DFT results

We ran r2SCAN+rVV10 on a surface Ru atom (bonded to H and 9 Ru, and to S of the adsorbate; 1.2 Å below the adsorbate-free surface's top heavy atom) beside the adsorbed product of the step H2S → SH* + H* (H2S dissociates at a bond to H) on O-precovered Ru(0001) (0.25 ML, hcp sites, 2×2) (coverage 0.99 per nm²) (remark: the product may have lower forms) and found that its d_Ru-H is 2.04 angstrom, its lower end of the Ru–Ru bond-length range is 2.54 angstrom, its upper end of the Ru–Ru bond-length range is 2.79 angstrom and its substrate–adsorbate bond distance d(Ru–S) is 2.59 angstrom.